Calculations on Ca3 Pb2 Se6 Sn1 (C2/m) with WC (remark: doubtful: it includes the strain energy of another functional's geometry) yield a formation energy referenced to the P4/mmm phases of CaPbSe2 and CaSnSe2 of 0.524 meV per atom.